PBEsol on r²SCAN+rVV10 geometries gives SrZrO3 in the perovskite structure with 1 H_i and 1 Zr-site Sc per 8 f.u. (most favorable arrangement found, cell and ions relaxed, space group P1, referred to pseudo-cubic axes a ≤ b ≤ c) (remark: not checked against measurements) an average BEC of Sr along a of 2.51 e, an average Born dynamical charge of Sr along b of 2.49 e, an average c-axis Born charge of strontium of 2.46 e, an average BEC of Zr along a of 5.86 e, an average Born dynamical charge of Zr along b of 5.89 e and an average c-axis Born charge of zirconium of 5.77 e. PBEsol on r²SCAN+rVV10 geometries predicts that Ruddlesden-Popper-type Sr4Zr3O10 (+2% biaxially strained (001) film, P21/c structure, axes as in the high-symmetry RP parent cell, a ≤ b) (remark: not checked against measurements; the Ruddlesden-Popper cell can't hold tilts that may lower it) has an average BEC of Sr along a of 2.44 e, an average Born dynamical charge of Sr along b of 2.44 e, an average c-axis Born charge of strontium of 2.56 e, an average BEC of Zr along a of 5.80 e, an average Born dynamical charge of Zr along b of 5.80 e and an average c-axis Born charge of zirconium of 5.60 e.